Calculated properties

r2SCAN predicts that interstitial Cl in diamond cubic Si (Fd-3m) (net spin 0 μB at charge +1 and 1 μB at charge 0) (remark: depends on the cell's size; such energies were too low in their lab check) has a Franck-Condon photoionization energy for electron release from charge 0 of 0.07 eV, a vertical photoluminescence energy for hole capture at charge 0 of 0.70 eV and a vertical hole photoionization energy of the defect in charge state +1 of 0.75 eV. r2SCAN gives a vacancy of Hf in monoclinic HfO2 (P21/c) (net spin 1 μB at charge -1 and 0 μB at charge -2, in a metastable form at charge -2) (remark: one charge is never the lowest (negative U); the host also self-traps holes; such energies were too low in their lab check) a vertical hole photoionization energy of the defect in charge state -1 of 3.35 eV. DD-r2SCAN predicts that silver replacing gallium in monoclinic InGaZnO4 (P2/m, No. 10) (cation-ordered cell, M = 1 μB at charge -1, M = 0 μB at charge -2) (remark: such values missed their lab check) has a Franck-Condon photoionization energy for electron release from charge -2 of 2.14 eV and a vertical photoluminescence energy for hole capture at charge -2 of 1.95 eV. HISS gives the hydrogen interstitial in monoclinic ZrO2 (total spin moment of 0 μB in the +1 charge state and 1 μB in the 0 charge state) (remark: one charge is never the lowest (negative U); such values missed their lab check) a Franck-Condon photoionization energy for electron release from charge 0 of 1.35 eV. HISS gives ruthenium replacing aluminum in alpha-Al2O3 (total spin moment of 0 μB in the -1 charge state and 1 μB in the -2 charge state) (remark: one charge is never the lowest (negative U); such values missed their lab check) a Franck-Condon photoionization energy for electron release from charge -2 of 2.69 eV and a vertical photoluminescence energy for hole capture at charge -2 of 6.75 eV. r2SCAN gives tellurium replacing oxygen in β-Ga2O3 (O sublattice position coordinated by 3 Ga atoms, mean separation 1.91 Å, total spin magnetization 1 μB (charge state +3), 0 μB (charge state +2)) (remark: one charge is never the lowest (negative U); the host also self-traps holes; such energies were too low in their lab check) a vertical hole photoionization energy of the defect in charge state +3 of 1.80 eV. DD-r2SCAN gives yttrium replacing silicon in beta-Si3N4 (net spin moment: 1 μB for charge -2, 0 μB for charge -3, metastable defect configuration for charge -2) (remark: one charge is never the lowest (negative U); such values missed their lab check) a Franck-Condon photoionization energy for electron release from charge -3 of 3.31 eV and a vertical photoluminescence energy for hole capture at charge -3 of 3.64 eV. HSE06 predicts that osmium replacing silicon in quartz (SiO2) (P3221, No. 154) (total spin moment of 2 μB in the -2 charge state and 3 μB in the -3 charge state) (remark: a lower electronic state was found; an unsure charge correction; such energies were too low in their lab check) has a Franck-Condon photoionization energy for electron release from charge -3 of 2.06 eV and a vertical photoluminescence energy for hole capture at charge -3 of 5.76 eV. r2SCAN gives copper replacing gallium in GaN (total spin moment of 1 μB in the -1 charge state and 0 μB in the -2 charge state) (remark: such energies were too low in their lab check) a Franck-Condon photoionization energy for electron release from charge -2 of 0.49 eV and a vertical photoluminescence energy for hole capture at charge -2 of 1.88 eV. r2SCAN predicts that an oxygen vacancy in hexagonal La2O3 (P-3m1, No. 164) (O sublattice position coordinated by 6 La atoms, mean separation 2.73 Å, total spin magnetization 0 μB (charge state 0), 1 μB (charge state -1)) (remark: one charge is never the lowest (negative U); one charge would lose its carrier to a band; such energies were too low in their lab check) has a Franck-Condon photoionization energy for electron release from charge -1 of 0.79 eV. DD-r2SCAN predicts that the complex formed by phosphorus replacing silicon and the hydrogen interstitial in 4H-SiC (P63mc, No. 186) (hexagonal Si site, spin moment 0 μB in charge state +2 and 1 μB in charge state +1, metastable in charge state +2) (remark: one charge is never the lowest (negative U); the pair isn't bound at some charges; such values missed their lab check) has a Franck-Condon photoionization energy for electron release from charge +1 of 3.18 eV and a vertical photoluminescence energy for hole capture at charge +1 of 0.32 eV. HSE06 predicts that Ni on In's site in bixbyite In2O3 (Ia-3) (on the In site with 6 O neighbours at a mean 2.18 Å, net spin 1 μB at charge 0 and 2 μB at charge -1) (remark: such energies were too low in their lab check) has a Franck-Condon photoionization energy for electron release from charge -1 of 2.13 eV. HSE06 predicts that zirconium replacing aluminum in AlN (total spin moment of 1 μB in the 0 charge state and 2 μB in the -1 charge state) (remark: such energies were too low in their lab check) has a Franck-Condon photoionization energy for electron release from charge -1 of 1.09 eV and a vertical photoluminescence energy for hole capture at charge -1 of 4.50 eV. HSE06 predicts that interstitial F in zinc-blende SiGe (F-43m) (an ordered alloy, net spin 0 μB at charge +1 and 1 μB at charge 0) (remark: the same atoms are lower as another defect; one charge is never the lowest (negative U); such energies were too low in their lab check) has a Franck-Condon photoionization energy for electron release from charge 0 of 0.57 eV and a vertical photoluminescence energy for hole capture at charge 0 of 0.52 eV. DD-r2SCAN gives C on Ge's site next to interstitial H in diamond-cubic Ge (Fd-3m) (net spin 1 μB at charge 0 and 0 μB at charge -1, in a metastable form at charge -1) (remark: such values missed their lab check) a Franck-Condon photoionization energy for electron release from charge -1 of 0.41 eV and a vertical photoluminescence energy for hole capture at charge -1 of 0.29 eV.